Calculated properties

adsorbed SiI(CH3)2 on Mo(110) by optB88-vdW//rev-vdW-DF2 (remark: the same calculation in rev-vdW-DF2 missed its lab check; some starts fell apart, so it may be short-lived) => formation energy referenced to gas-phase CH4, SiH4, HI and H2 -0.48 eV